When Immm V3B4(112) on R-3m Bi2Se3(0001) is calculated with r2SCAN+rVV10 with HSE06 band edges (remark: this method failed a lab check: a barrier's change between two metals on one substrate), the hole Schottky barrier is 0.86 eV.
We ran r2SCAN+rVV10 on an In(101) coating on ZnGa2O4(001) and found that its interfacial spacing d is 1.66 Å.
We ran r2SCAN+rVV10 on bilayer SrBi2O4 and found that its work of adhesion is 0.353 J/m², its ks is 18.7 GPa/nm and its van der Waals gap (nucleus to nucleus) is 2.875 Å.
When 1L SnSe2 supported on Y(0001) is calculated with r2SCAN+rVV10 with HSE06 band edges (remark: the sheet didn't stay whole; this method failed a lab check: a barrier's change between two contacts, against spectra), the electron Schottky barrier is -0.063 eV and the hole Schottky barrier is 1.498 eV.